1. P-62m Pd2Si(10-10) on Fm-3m Cu(110), fit 2: r2SCAN+rVV10 interfacial work of separation 3.40 J/m², closest atomic contact across the interface 2.41 Å, contact potential difference Φ(Pd2Si) − Φ(Cu) 0.131 eV
2. rhombohedral MnTiO3 (0001) covered by cubic MgS (100): r2SCAN+rVV10 interfacial work of separation 0.704 J/m², closest atomic contact across the interface 2.13 Å, interface dipole Δ 0.663 eV
3. Fm-3m Rh(100) on Cmcm Ta3N5(110): r2SCAN+rVV10 with HSE06 band edges (remark: this method failed a lab check: a barrier's change between two metals on one substrate) n-type barrier height 0.725 eV, p-type barrier height 1.51 eV
4. bixbyite Lu2O3 (110) covered by tetragonal NbP (103): r2SCAN+rVV10 (remark: this method failed a lab check: work of separation) interfacial work of separation 1.39 J/m²
5. RuAl (110)/polar orthorhombic hafnia-type ZrO2 (210) stack: r2SCAN+rVV10 interface spacing 1.70 Å
6. 1L-CdCl2/1L-PtSSe: r2SCAN+rVV10 interlayer binding energy per unit area 11.1 meV/Å², interlayer separation 3.46 Å, interface dipole Δ -0.0745 eV
7. trigonal La2O3 (0001)/cubic PbTe (111) interface, fit 3: r2SCAN+rVV10 with HSE06 band edges valence band offset ΔEv (positive if lower in PbTe) -2.45 eV, conduction band offset ΔEc (positive if lower in PbTe) 2.44 eV
8. rhombohedral Ti3N2 (R-3c), (01-12) slab: DFT (r2SCAN) surface formation energy 2.27 J/m²
9. α-B6O (01-12) covered by zinc-blende BN (110), fit 2: r2SCAN+rVV10 interfacial work of separation 2.46 J/m², closest atomic contact across the interface 1.51 Å, interface dipole Δ -0.586 eV
10. orthorhombic RbO (011) covered by body-centered cubic Nb (111): r2SCAN+rVV10 closest atomic contact across the interface 1.80 Å, interface dipole Δ 2.12 eV
11. monoclinic HfS3 (001) covered by β-DyH2 (110): r2SCAN+rVV10 closest atomic contact across the interface 2.67 Å, interface dipole Δ -3.13 eV
12. tetragonal CoPt (100) covered by orthorhombic Zr2Se (100): r2SCAN+rVV10 interfacial work of separation 3.60 J/m², closest atomic contact across the interface 2.62 Å, contact potential difference Φ(Zr2Se) − Φ(CoPt) -0.833 eV
13. tetragonal Ba2Nb5O9 (001) covered by inverse perovskite Ti3InN (100), fit 2: r2SCAN+rVV10 interfacial work of separation 1.92 J/m², closest atomic contact across the interface 2.01 Å, contact potential difference Φ(Ti3InN) − Φ(Ba2Nb5O9) 0.553 eV
14. tetragonal Cu2ZnGeS4 (001)/orthorhombic Sb2S3 (100) interface: r2SCAN+rVV10 with HSE06 band edges valence band offset ΔEv (positive if lower in Sb2S3) 0.816 eV, conduction band offset ΔEc (positive if lower in Sb2S3) 0.693 eV
15. body-centered cubic W (110) covered by tetragonal Nb3Si (110): r2SCAN+rVV10 interfacial work of separation 5.73 J/m², closest atomic contact across the interface 2.60 Å, contact potential difference Φ(Nb3Si) − Φ(W) -0.644 eV
16. tetragonal ZnF2 (101) covered by rhombohedral RbTmS2 (10-14), fit 2: r2SCAN+rVV10 interfacial work of separation 0.845 J/m², closest atomic contact across the interface 2.08 Å, interface dipole Δ -0.896 eV